DFT results

r²SCAN shifted to the HSE06 gap run on Ba₃Pb₂(BO₃)₃Cl (C222₁) finished: na(589 nm) = 1.94, refractive index along the b axis at 589 nm = 1.94, refractive index along the c axis at 589 nm = 1.93